First-principles data

Compound	Space group	Method	Result
Lu5Zr3Ni16As12	P-62m	r²SCAN	PDOS(EF) of lutetium 5d orbitals per eV per atom of Lu 0.32; PDOS(EF) of lutetium 4f orbitals per eV per atom of Lu 0.002; PDOS(EF) of zirconium 4d orbitals per eV per atom of Zr 0.68; PDOS(EF) of nickel 3d orbitals per eV per atom of Ni 0.63; PDOS(EF) of arsenic 4s orbitals per eV per atom of As 0.014; PDOS(EF) of arsenic 4p orbitals per eV per atom of As 0.26
SrAu4Al	#63	r²SCAN	PDOS(EF) of strontium 4d orbitals per eV per atom of Sr 0.32; PDOS(EF) of gold 5d orbitals per eV per atom of Au 0.069; PDOS(EF) of aluminum 3p orbitals per eV per atom of Al 0.45